Simulation summary

According to PBEsol, Sc6TeSe12 (R-3) has a lowest optical-branch frequency at the BZ center (negative for an imaginary mode) of 53.76 cm⁻¹. According to PET-OMat-S (machine-learned potential), TaNb2MoP4 (Pmm2) has a lowest optical-branch frequency at the BZ center (negative for an imaginary mode) of 81.16 cm⁻¹.